{"formula": "Ti2AlN", "sg": "P63/mmc", "case": "interstitial molybdenum diffusion", "xc": "optB86b-vdW on r2SCAN geometries", "remark": "not checked against measurements", "activation energy for migration within the (001) plane [eV]": 0.34, "highest saddle-point energy along the Mo diffusion path relative to bulk Mo [eV]": 3.64}